Relaxed structures from a DFT study of In on B's site at the As core of the 90° Shockley partial in BAs (F-43m)

They can include metastable forms and reference structures, such as a clean host or a free molecule. Learned potentials proposed many of the starting structures, and made any amorphous part.

The defect in the dipole's cell (As288B287In, charge -3, net moment 1 μB), relaxed in r2SCAN:
576
Lattice="16.5858 -16.6472 0.0114 18.557 16.6472 -0.0169 0 0 13.5337" pbc="T T T"
As 17.35 -14.208 0.036
B 19.255 -13.495 0.03
As 13.304 -11.451 0.023
As 19.162 -11.425 0.019
B 15.251 -10.74 0.023
B 21.075 -10.703 0.011
As 9.286 -8.688 0.012
As 15.212 -8.659 0.016
As 21.045 -8.651 0.006
B 17.168 -7.966 0.014
As 17.184 -5.891 0.013
B 24.925 -5.271 0.003
B 7.257 -5.168 0.011
B 13.264 -5.179 0.009
B 19.145 -5.202 0.009
As 30.651 -3.219 0.014
As 7.192 -3.077 0.005
As 13.339 -3.092 0.011
As 19.228 -3.13 0.011
B 26.89 -2.637 0.017
B 3.221 -2.429 0.032
B 15.35 -2.421 0.013
B 21.195 -2.446 0.001
As 21.387 -0.373 0
As 32.361 -0.381 0.042
As 15.563 -0.347 0.029
B 17.544 0.341 0.02
As 17.761 2.417 0.023
As 6.496 2.489 0.007
As 12.057 2.552 0.022
B 25.848 2.978 0.018
B 19.735 3.109 0.03
B 31.99 3.118 0.04
B 13.991 3.175 0.007
As 14.073 5.224 0.001
As 19.879 5.186 0.009
B 27.851 5.832 -0.003
B 16.016 5.901 0.004
B 21.869 5.868 0.004
As 16.052 7.961 0.003
As 21.902 7.959 0.005
B 17.994 8.658 0.003
B 23.865 8.68 0.016
As 17.979 10.728 0.005
As 23.854 10.765 0.009
B 14.11 11.376 -0.003
B 19.917 11.43 0.005
As 19.845 13.505 0.012
B 15.954 14.176 0.01
As 27.104 -0.645 0.111
As 3.01 -0.338 0.081
B 30.402 0.277 0.066
B 1.024 0.351 0.06
B 6.746 0.393 0.081
As 30.073 2.36 0.051
B 11.597 0.568 0.298
B 9.947 0.565 0.994
As 9.324 2.541 1.525
B 10.281 -5.129 1.649
As 10.303 -3.01 1.591
B 7.366 5.97 1.64
As 14.449 -14.222 1.734
B 16.363 -13.503 1.73
As 16.251 -11.431 1.714
As 22.046 -11.396 1.693
B 12.266 -10.792 1.709
B 18.183 -10.73 1.71
As 12.242 -8.68 1.699
As 18.146 -8.659 1.704
As 23.934 -8.647 1.673
B 8.293 -7.97 1.703
B 14.216 -7.973 1.707
B 20.085 -7.959 1.7
B 25.874 -7.999 1.687
As 25.873 -5.971 1.69
As 14.232 -5.879 1.707
As 20.103 -5.895 1.699
As 8.291 -5.844 1.695
B 27.816 -5.354 1.698
B 16.213 -5.198 1.706
B 22.051 -5.213 1.69
As 27.817 -3.345 1.698
As 4.246 -3.099 1.726
As 16.294 -3.118 1.711
As 22.124 -3.146 1.693
B 29.699 -2.571 1.708
B 24.079 -2.489 1.692
B 6.202 -2.365 1.733
B 12.382 -2.358 1.684
B 18.283 -2.431 1.705
As 29.429 -0.538 1.717
As 18.469 -0.357 1.716
As 24.241 -0.411 1.683
B 20.465 0.327 1.703
B 26.198 0.257 1.675
B 33.268 0.337 1.726
B 14.681 0.359 1.729
As 26.735 2.289 1.722
As 14.883 2.436 1.704
As 20.727 2.398 1.698
As 3.653 2.454 1.714
B 28.895 2.958 1.702
B 16.839 3.122 1.709
B 22.775 3.062 1.69
B 5.526 3.196 1.69
B 11.172 3.307 1.681
As 28.84 5.099 1.693
As 16.957 5.194 1.698
As 22.857 5.153 1.69
As 11.203 5.31 1.685
B 24.863 5.821 1.685
B 13.141 5.932 1.688
B 18.921 5.889 1.698
As 24.877 7.948 1.687
As 13.161 7.967 1.686
As 18.962 7.965 1.697
B 15.091 8.655 1.693
B 20.922 8.66 1.696
As 15.075 10.71 1.696
As 20.91 10.744 1.698
B 16.998 11.417 1.696
B 22.862 11.464 1.7
As 16.927 13.485 1.701
B 18.839 14.197 1.703
As 18.641 16.289 1.718
As 12.72 -0.287 1.768
B 3.978 0.375 1.782
As 6.042 -0.265 1.875
As 9.841 -0.239 3.028
B 8.351 3.279 3.248
B 9.403 -2.301 3.291
As 27.062 -0.601 3.273
As 8.333 5.3 3.309
As 17.356 -14.207 3.418
B 19.259 -13.491 3.414
As 13.296 -11.458 3.4
As 19.163 -11.425 3.401
B 15.247 -10.746 3.401
B 21.08 -10.716 3.392
As 9.282 -8.693 3.392
As 15.21 -8.665 3.397
As 21.047 -8.658 3.388
B 11.252 -7.961 3.384
B 17.166 -7.97 3.395
B 22.978 -7.969 3.372
As 17.185 -5.894 3.394
As 22.985 -5.924 3.38
As 11.258 -5.841 3.368
B 24.926 -5.277 3.379
B 13.252 -5.165 3.398
B 19.146 -5.202 3.391
B 7.31 -5.114 3.396
As 24.957 -3.237 3.385
As 30.64 -3.207 3.411
As 13.306 -3.069 3.408
As 19.23 -3.13 3.392
As 7.299 -2.977 3.394
B 26.887 -2.616 3.372
B 3.2 -2.429 3.408
B 15.334 -2.413 3.406
B 21.197 -2.446 3.389
As 21.396 -0.373 3.403
As 32.338 -0.378 3.407
As 2.979 -0.34 3.43
As 15.536 -0.339 3.444
B 17.537 0.344 3.417
B 23.393 0.278 3.413
B 30.368 0.278 3.398
B 1.004 0.352 3.419
B 11.781 0.393 3.442
As 23.723 2.344 3.409
As 17.781 2.418 3.394
As 30.005 2.353 3.384
As 12.015 2.48 3.369
As 6.474 2.557 3.397
B 25.815 2.991 3.404
B 13.96 3.139 3.388
B 19.776 3.109 3.387
B 31.951 3.111 3.388
As 25.846 5.111 3.395
As 14.059 5.204 3.381
As 19.889 5.188 3.385
B 27.844 5.826 3.384
B 16.007 5.89 3.386
B 21.879 5.871 3.382
B 10.252 5.969 3.369
As 10.254 7.991 3.375
As 16.045 7.955 3.385
As 21.914 7.964 3.382
B 12.2 8.629 3.38
B 17.987 8.655 3.387
B 23.891 8.667 3.378
As 12.194 10.656 3.381
As 17.972 10.726 3.388
As 23.887 10.782 3.38
B 14.107 11.383 3.393
B 19.909 11.427 3.388
As 19.833 13.502 3.392
B 15.947 14.18 3.393
B 6.93 0.563 3.698
B 8.572 0.558 4.405
As 9.188 2.523 4.927
As 10.29 -3.011 5.04
B 27.512 0.271 5.032
As 26.976 2.321 5.02
B 7.374 5.956 5.026
As 14.424 -14.227 5.101
B 16.348 -13.512 5.102
As 16.243 -11.438 5.096
As 22.043 -11.389 5.091
B 12.287 -10.761 5.087
B 18.177 -10.737 5.093
As 12.255 -8.664 5.078
As 18.139 -8.666 5.087
As 23.939 -8.652 5.058
B 8.29 -7.975 5.083
B 14.223 -7.966 5.086
B 20.077 -7.971 5.081
B 25.875 -7.987 5.072
As 25.872 -5.959 5.075
As 8.291 -5.851 5.083
As 14.239 -5.879 5.083
As 20.09 -5.91 5.081
B 27.815 -5.321 5.073
B 16.218 -5.198 5.085
B 22.032 -5.236 5.074
B 10.274 -5.131 5.065
As 27.802 -3.296 5.064
As 22.095 -3.182 5.079
As 4.226 -3.119 5.086
As 16.302 -3.122 5.086
B 24.031 -2.553 5.085
B 29.662 -2.507 5.094
B 6.161 -2.369 5.084
B 12.333 -2.352 5.12
B 18.288 -2.432 5.083
As 24.28 -0.531 5.13
As 18.479 -0.357 5.089
As 29.494 -0.411 5.112
B 20.455 0.333 5.081
B 33.243 0.334 5.112
B 3.857 0.371 5.131
B 14.56 0.365 5.145
As 14.867 2.435 5.085
As 20.714 2.405 5.08
As 3.649 2.46 5.096
B 16.834 3.117 5.076
B 22.742 3.081 5.079
B 28.964 3.064 5.073
B 5.529 3.215 5.094
B 11.123 3.178 5.057
As 11.175 5.236 5.057
As 16.955 5.192 5.077
As 22.846 5.166 5.077
As 28.884 5.154 5.073
B 24.849 5.846 5.072
B 13.121 5.896 5.072
B 18.921 5.885 5.075
As 13.15 7.943 5.071
As 18.962 7.961 5.075
As 24.871 7.958 5.071
B 15.085 8.641 5.077
B 20.921 8.653 5.074
As 15.073 10.699 5.079
As 20.906 10.736 5.075
B 16.994 11.417 5.08
B 22.855 11.45 5.068
As 16.926 13.49 5.085
B 18.842 14.198 5.087
As 18.647 16.29 5.105
As 5.805 -0.287 5.176
As 12.486 -0.263 5.242
As 8.678 -0.267 6.407
As 26.643 -0.656 6.597
As 11.272 -5.861 6.749
B 26.852 -2.648 6.736
B 9.137 -2.329 6.665
B 25.842 2.976 6.667
B 8.348 3.259 6.66
As 25.85 5.11 6.745
As 8.324 5.286 6.714
B 10.25 5.95 6.746
As 10.253 7.982 6.749
As 17.347 -14.21 6.8
B 19.252 -13.498 6.796
As 13.296 -11.453 6.784
As 19.16 -11.428 6.786
B 15.246 -10.743 6.787
B 21.072 -10.707 6.778
As 9.284 -8.69 6.777
As 15.209 -8.661 6.781
As 21.04 -8.658 6.773
B 11.258 -7.97 6.766
B 17.165 -7.969 6.78
B 22.97 -7.977 6.754
As 17.181 -5.894 6.779
As 22.974 -5.938 6.763
B 24.912 -5.307 6.774
B 7.258 -5.169 6.772
B 13.263 -5.18 6.774
B 19.141 -5.206 6.775
As 24.931 -3.284 6.771
As 30.636 -3.202 6.779
As 7.193 -3.078 6.769
As 13.338 -3.093 6.775
As 19.22 -3.133 6.779
B 21.184 -2.45 6.771
B 3.221 -2.429 6.796
B 15.349 -2.422 6.776
As 21.35 -0.376 6.775
As 32.313 -0.382 6.811
As 3.008 -0.338 6.845
As 15.559 -0.347 6.787
B 17.538 0.341 6.772
B 23.321 0.269 6.756
B 30.322 0.287 6.835
B 1.019 0.351 6.822
B 6.748 0.393 6.847
As 23.705 2.333 6.751
As 17.759 2.416 6.764
As 30.039 2.364 6.767
As 6.497 2.488 6.775
As 12.057 2.552 6.788
B 19.733 3.11 6.753
B 31.969 3.114 6.769
B 13.991 3.174 6.772
As 14.073 5.223 6.768
As 19.878 5.186 6.767
B 27.845 5.829 6.76
B 16.016 5.901 6.768
B 21.868 5.869 6.769
As 16.052 7.961 6.768
As 21.902 7.959 6.766
B 12.196 8.631 6.757
B 17.994 8.658 6.768
B 23.866 8.678 6.751
As 12.188 10.666 6.755
As 17.978 10.729 6.77
As 23.855 10.763 6.757
B 14.103 11.387 6.763
B 19.917 11.43 6.77
As 19.844 13.505 6.776
B 15.942 14.179 6.776
B 11.597 0.568 7.064
B 9.948 0.565 7.76
As 26.932 2.175 8.198
As 9.326 2.541 8.293
As 23.935 -8.647 8.441
B 10.284 -5.123 8.414
As 27.807 -3.3 8.44
As 10.305 -3.007 8.356
B 12.384 -2.356 8.449
B 26.215 0.21 8.363
As 20.66 2.4 8.433
B 28.954 2.956 8.429
B 22.668 3.061 8.426
B 11.175 3.307 8.449
B 24.846 5.89 8.429
B 7.366 5.97 8.408
As 24.862 7.988 8.429
As 14.43 -14.224 8.485
B 16.35 -13.506 8.488
As 16.246 -11.434 8.479
As 22.046 -11.396 8.46
B 12.265 -10.79 8.475
B 18.179 -10.733 8.476
As 12.244 -8.675 8.465
As 18.142 -8.662 8.471
B 8.295 -7.959 8.465
B 14.216 -7.973 8.473
B 20.082 -7.964 8.466
B 25.877 -8.001 8.456
As 25.874 -5.974 8.46
As 14.231 -5.879 8.473
As 20.096 -5.9 8.467
As 8.293 -5.836 8.458
B 27.808 -5.324 8.454
B 16.21 -5.2 8.472
B 22.045 -5.221 8.457
As 22.109 -3.155 8.463
As 4.247 -3.102 8.488
As 16.287 -3.12 8.476
B 29.699 -2.554 8.483
B 24.067 -2.495 8.459
B 6.203 -2.366 8.498
B 18.27 -2.437 8.471
As 18.437 -0.36 8.476
As 24.189 -0.407 8.473
As 12.722 -0.286 8.533
B 20.412 0.32 8.464
B 33.257 0.336 8.482
B 3.979 0.374 8.546
B 14.684 0.359 8.492
As 14.887 2.435 8.466
As 3.651 2.453 8.48
B 16.845 3.121 8.465
B 5.524 3.195 8.458
As 28.838 5.106 8.458
As 16.958 5.193 8.461
As 22.843 5.159 8.462
As 11.204 5.31 8.453
B 13.142 5.934 8.456
B 18.921 5.887 8.46
As 13.161 7.969 8.454
As 18.963 7.964 8.46
B 15.092 8.656 8.457
B 20.923 8.661 8.459
As 15.075 10.711 8.459
As 20.911 10.744 8.462
B 16.997 11.418 8.461
B 22.864 11.459 8.459
As 16.926 13.485 8.464
B 18.838 14.196 8.465
As 18.635 16.288 8.475
As 29.42 -0.524 8.566
As 6.042 -0.266 8.64
As 9.843 -0.239 9.795
As 27.053 -0.587 10.044
B 8.351 3.279 10.015
B 22.979 -7.967 10.139
As 22.987 -5.921 10.148
As 11.269 -5.823 10.135
B 24.93 -5.271 10.144
B 26.894 -2.599 10.138
B 9.405 -2.3 10.058
As 12.02 2.48 10.137
As 14.061 5.203 10.147
As 8.334 5.301 10.077
B 21.868 5.879 10.149
B 10.253 5.97 10.137
As 10.255 7.993 10.143
As 16.047 7.954 10.15
As 21.91 7.97 10.149
B 12.198 8.641 10.144
B 23.886 8.68 10.146
As 12.19 10.675 10.142
As 23.885 10.788 10.147
As 17.347 -14.207 10.181
B 19.253 -13.492 10.179
As 13.295 -11.458 10.167
As 19.161 -11.425 10.168
B 15.245 -10.747 10.168
B 21.079 -10.716 10.158
As 15.208 -8.666 10.164
As 21.047 -8.657 10.155
As 9.313 -8.647 10.16
B 17.163 -7.974 10.162
B 11.27 -7.93 10.152
As 17.178 -5.901 10.161
B 13.258 -5.155 10.166
B 19.134 -5.213 10.159
B 7.31 -5.111 10.163
As 24.959 -3.228 10.15
As 30.649 -3.216 10.174
As 13.309 -3.063 10.175
As 19.209 -3.149 10.16
As 7.299 -2.975 10.161
B 21.159 -2.476 10.156
B 3.202 -2.433 10.173
B 15.334 -2.411 10.174
As 21.305 -0.421 10.156
As 32.369 -0.379 10.18
As 2.98 -0.341 10.192
As 15.533 -0.338 10.214
B 23.241 0.194 10.184
B 17.528 0.344 10.188
B 30.416 0.273 10.174
B 1.005 0.351 10.178
B 11.785 0.393 10.209
As 23.366 2.231 10.166
As 30.022 2.345 10.157
As 17.77 2.418 10.162
As 6.474 2.557 10.163
In 25.755 2.898 10.232
B 13.968 3.138 10.155
B 19.755 3.111 10.156
B 31.956 3.111 10.154
As 19.881 5.189 10.153
As 25.855 5.389 10.162
B 16.009 5.888 10.152
B 27.88 5.9 10.153
B 17.99 8.652 10.152
As 17.974 10.724 10.153
B 14.111 11.38 10.157
B 19.911 11.426 10.153
As 19.834 13.501 10.156
B 15.954 14.177 10.159
B 6.93 0.562 10.465
B 8.572 0.558 11.172
As 9.189 2.523 11.693
As 12.261 -8.658 11.846
As 23.941 -8.647 11.825
B 20.079 -7.968 11.848
B 25.877 -7.979 11.839
As 20.093 -5.907 11.848
As 25.877 -5.947 11.842
B 27.818 -5.304 11.843
B 22.036 -5.226 11.841
B 10.278 -5.124 11.833
As 27.812 -3.273 11.844
As 22.106 -3.172 11.841
As 10.292 -3.007 11.809
B 24.043 -2.507 11.837
As 24.329 -0.479 11.799
B 11.125 3.177 11.824
As 11.176 5.236 11.824
As 16.956 5.192 11.847
As 22.837 5.17 11.839
As 28.893 5.16 11.847
B 13.121 5.898 11.836
B 18.921 5.884 11.847
B 7.375 5.959 11.793
As 13.15 7.946 11.833
As 18.962 7.96 11.845
B 15.087 8.638 11.842
B 20.921 8.655 11.844
As 15.077 10.693 11.844
As 20.906 10.737 11.844
B 16.998 11.414 11.846
B 22.856 11.446 11.842
As 14.424 -14.229 11.877
B 16.347 -13.51 11.873
As 16.244 -11.436 11.863
As 22.044 -11.387 11.857
B 12.293 -10.756 11.858
B 18.178 -10.735 11.86
As 18.14 -8.665 11.855
B 8.293 -7.961 11.856
B 14.227 -7.963 11.854
As 14.24 -5.876 11.852
As 8.293 -5.842 11.853
B 16.218 -5.198 11.854
As 4.227 -3.121 11.856
As 16.299 -3.122 11.857
B 29.693 -2.524 11.864
B 6.161 -2.369 11.852
B 12.335 -2.35 11.889
B 18.282 -2.435 11.854
As 18.468 -0.36 11.867
As 29.58 -0.437 11.884
As 5.804 -0.287 11.943
B 27.604 0.19 11.896
B 20.437 0.325 11.858
B 33.277 0.334 11.878
B 3.855 0.37 11.896
B 14.563 0.366 11.918
As 14.871 2.435 11.858
As 20.655 2.406 11.88
As 3.647 2.46 11.861
B 16.84 3.117 11.854
B 22.645 3.077 11.877
B 29.061 3.064 11.9
B 5.528 3.216 11.859
B 24.834 5.92 11.866
As 24.856 8.003 11.867
As 16.932 13.486 11.851
B 18.847 14.197 11.853
As 18.664 16.291 11.87
As 12.488 -0.261 12.011
As 27.211 2.196 12.097
As 8.677 -0.267 13.174
B 9.136 -2.329 13.433
B 8.347 3.259 13.426
B 11.26 -7.969 13.534
B 22.977 -7.965 13.521
As 11.273 -5.86 13.518
As 22.987 -5.921 13.528
As 24.955 -3.231 13.53
B 23.375 0.268 13.49
As 23.715 2.335 13.503
As 25.858 5.114 13.507
As 8.324 5.287 13.48
B 10.25 5.951 13.511
As 10.253 7.983 13.514
B 12.198 8.63 13.521
As 12.192 10.663 13.521
